{"compound": "amorphous HfO2 with 6.7 OH per nm²", "system": "reaction [C7H17NO2Si]H* + Hf(NMe2)4 → [C7H17NO2Si]Hf(NMe2)3* + HNMe2 (Hf(NMe2)4 = tetrakis(dimethylamido)hafnium) at a full inhibitor layer of (3-aminopropyl)triethoxysilane (bound by APTES + H* → SiC7H18NO2* + C2H6O; 1.7 per nm²), less one molecule per cell,, 1.19 nm² cell, gas at 10 Pa", "method": "transition-state theory on HSE06-D3(BJ)//r2SCAN+rVV10", "remark": "not checked against measurements; one patch of a glass that a learned potential made; the reference layer relaxed to a lower form; with estimated vibrations", "log10 of the rate constant from the adsorbed state in s⁻¹ at 250 °C": -3.1}